Computed values

Q: What does DFT (r2SCAN) give for AuAg₂Pd in I4/mmm?
A: The optical reflectivity R at 450 nm is 49 %, the optical reflectivity R at 550 nm is 54 %, the optical reflectivity R at 633 nm is 61 % and the optical reflectivity R at 650 nm is 63 %.

Q: What does DFT (r2SCAN) give for Pt₃RhY₄ in Pmm2?
A: The optical reflectivity R at 450 nm is 52 %, the optical reflectivity R at 550 nm is 50 %, the optical reflectivity R at 633 nm is 52 % and the optical reflectivity R at 650 nm is 53 %.

Q: What does DFT (r2SCAN) give for SnAu₄Ba₂Ge₃ in P4̄m2?
A: The optical reflectivity R at 450 nm is 48 %, the optical reflectivity R at 550 nm is 47 %, the optical reflectivity R at 633 nm is 50 % and the optical reflectivity R at 650 nm is 53 %.

Q: What does DFT (r2SCAN) give for Pd₅RhZr₂ in Pbam?
A: The optical reflectivity R at 450 nm is 64 %, the optical reflectivity R at 550 nm is 61 %, the optical reflectivity R at 633 nm is 60 % and the optical reflectivity R at 650 nm is 60 %.

Q: What does DFT (r2SCAN) give for AuAgScY in F4̄3m?
A: The optical reflectivity R at 450 nm is 19 %, the optical reflectivity R at 550 nm is 46 %, the optical reflectivity R at 633 nm is 56 % and the optical reflectivity R at 650 nm is 57 %.

Task: estimate the DFT (r2SCAN) result for Ga₅Ag₄Mg₂ in Immm.
Answer: optical reflectivity R at 450 nm 75 %, optical reflectivity R at 550 nm 76 %, optical reflectivity R at 633 nm 74 % and optical reflectivity R at 650 nm 73 %

Q: What does DFT (r2SCAN) give for Pd14InSb in P4/mmm?
A: The optical reflectivity R at 450 nm is 58 %, the optical reflectivity R at 550 nm is 61 %, the optical reflectivity R at 633 nm is 67 % and the optical reflectivity R at 650 nm is 67 %.

Q: What does DFT (r2SCAN) give for Mo₆ScS₈ in R3̄?
A: The optical reflectivity R at 450 nm is 41 %, the optical reflectivity R at 550 nm is 43 %, the optical reflectivity R at 633 nm is 45 % and the optical reflectivity R at 650 nm is 44 %.

Q: What does DFT (r2SCAN) give for ScNiPdIn in F-43m?
A: The optical reflectivity R at 450 nm is 40 %, the optical reflectivity R at 550 nm is 47 %, the optical reflectivity R at 633 nm is 50 % and the optical reflectivity R at 650 nm is 52 %.

Task: estimate the DFT (r2SCAN) result for GaPtCu₂ in Pmmn.
Answer: optical reflectivity R at 450 nm 53 %, optical reflectivity R at 550 nm 61 %, optical reflectivity R at 633 nm 64 % and optical reflectivity R at 650 nm 66 %

Q: What does r²SCAN+rVV10 give for AuF in Pnma?
A: The optical reflectivity R at 450 nm is 33 %, the optical reflectivity R at 550 nm is 35 %, the optical reflectivity R at 633 nm is 37 % and the optical reflectivity R at 650 nm is 37 %.

Q: What does DFT (r2SCAN) give for Au₂PtMg in P4/mmm?
A: The optical reflectivity R at 450 nm is 58 %, the optical reflectivity R at 550 nm is 65 %, the optical reflectivity R at 633 nm is 67 % and the optical reflectivity R at 650 nm is 67 %.

Q: What does DFT (r2SCAN) give for Mg₈Sr₃Na in R3m?
A: The optical reflectivity R at 450 nm is 64 %, the optical reflectivity R at 550 nm is 78 %, the optical reflectivity R at 633 nm is 80 % and the optical reflectivity R at 650 nm is 80 %.

Task: estimate the DFT (r2SCAN) result for LaPt2Ga3 in Cmcm.
Answer: optical reflectivity R at 450 nm 47 %, optical reflectivity R at 550 nm 54 %, optical reflectivity R at 633 nm 56 % and optical reflectivity R at 650 nm 57 %

Q: What does DFT (r2SCAN) give for BiAu₁₀La in Pmmm?
A: The optical reflectivity R at 450 nm is 49 %, the optical reflectivity R at 550 nm is 55 %, the optical reflectivity R at 633 nm is 59 % and the optical reflectivity R at 650 nm is 61 %.

Task: estimate the DFT (r2SCAN) result for Rh₆VHf in P4/mmm.
Answer: optical reflectivity R at 450 nm 64 %, optical reflectivity R at 550 nm 70 %, optical reflectivity R at 633 nm 71 % and optical reflectivity R at 650 nm 71 %

Q: What does DFT (r2SCAN) give for PtMgBa in Pnma?
A: The optical reflectivity R at 450 nm is 34 %, the optical reflectivity R at 550 nm is 50 %, the optical reflectivity R at 633 nm is 58 % and the optical reflectivity R at 650 nm is 59 %.

Q: What does DFT (r2SCAN) give for BaAu2Sn in R-3m?
A: The optical reflectivity R at 450 nm is 37 %, the optical reflectivity R at 550 nm is 54 %, the optical reflectivity R at 633 nm is 65 % and the optical reflectivity R at 650 nm is 65 %.

Q: What does DFT (r2SCAN) give for Zr2BC in Cmcm?
A: The optical reflectivity R at 450 nm is 42 %, the optical reflectivity R at 550 nm is 42 %, the optical reflectivity R at 633 nm is 45 % and the optical reflectivity R at 650 nm is 46 %.

Q: What does DFT (r2SCAN) give for Rh₂VNb₅ in P4̄m2?
A: The optical reflectivity R at 450 nm is 65 %, the optical reflectivity R at 550 nm is 67 %, the optical reflectivity R at 633 nm is 66 % and the optical reflectivity R at 650 nm is 66 %.

Q: What does DFT (r2SCAN) give for SnZn₃Pt₄Sr₂ in P4̄m2?
A: The optical reflectivity R at 450 nm is 54 %, the optical reflectivity R at 550 nm is 63 %, the optical reflectivity R at 633 nm is 62 % and the optical reflectivity R at 650 nm is 64 %.

Task: estimate the DFT (r2SCAN) result for SrBaSi₂ in Amm2.
Answer: optical reflectivity R at 450 nm 41 %, optical reflectivity R at 550 nm 39 %, optical reflectivity R at 633 nm 40 % and optical reflectivity R at 650 nm 39 %

Task: estimate the DFT (r2SCAN) result for Fe2RhCu in P4/mmm.
Answer: optical reflectivity R at 450 nm 56 %, optical reflectivity R at 550 nm 61 %, optical reflectivity R at 633 nm 66 % and optical reflectivity R at 650 nm 66 %

Q: What does DFT (r2SCAN) give for ReIr in P-6m2?
A: The optical reflectivity R at 450 nm is 68 %, the optical reflectivity R at 550 nm is 58 %, the optical reflectivity R at 633 nm is 52 % and the optical reflectivity R at 650 nm is 51 %.

Task: estimate the DFT (r2SCAN) result for In₂AuLa₈ in C2/m.
Answer: optical reflectivity R at 450 nm 65 %, optical reflectivity R at 550 nm 63 %, optical reflectivity R at 633 nm 64 % and optical reflectivity R at 650 nm 64 %

Task: estimate the DFT (r2SCAN) result for Ga₃Zn₂Ag₃ in P1̄.
Answer: optical reflectivity R at 450 nm 72 %, optical reflectivity R at 550 nm 74 %, optical reflectivity R at 633 nm 75 % and optical reflectivity R at 650 nm 76 %

Q: What does DFT (r2SCAN) give for Cu2GeSe4 in I-42m?
A: The optical reflectivity R at 450 nm is 17 %, the optical reflectivity R at 550 nm is 18 %, the optical reflectivity R at 633 nm is 10 % and the optical reflectivity R at 650 nm is 8 %.

Task: estimate the DFT (r2SCAN) result for AgTiZrHf in P4mm.
Answer: optical reflectivity R at 450 nm 57 %, optical reflectivity R at 550 nm 64 %, optical reflectivity R at 633 nm 67 % and optical reflectivity R at 650 nm 67 %

Task: estimate the DFT (r2SCAN) result for PdTi₂N in Cmcm.
Answer: optical reflectivity R at 450 nm 53 %, optical reflectivity R at 550 nm 54 %, optical reflectivity R at 633 nm 55 % and optical reflectivity R at 650 nm 56 %

Task: estimate the DFT (r2SCAN) result for GaRuMnV in F4̄3m.
Answer: optical reflectivity R at 450 nm 54 %, optical reflectivity R at 550 nm 55 %, optical reflectivity R at 633 nm 59 % and optical reflectivity R at 650 nm 60 %

Task: estimate the DFT (r2SCAN) result for Zn₂Yb in Imma.
Answer: optical reflectivity R at 450 nm 62 %, optical reflectivity R at 550 nm 69 %, optical reflectivity R at 633 nm 67 % and optical reflectivity R at 650 nm 67 %

Q: What does DFT (r2SCAN) give for Zn₂Mn in I4₁/amd?
A: The optical reflectivity R at 450 nm is 57 %, the optical reflectivity R at 550 nm is 61 %, the optical reflectivity R at 633 nm is 64 % and the optical reflectivity R at 650 nm is 64 %.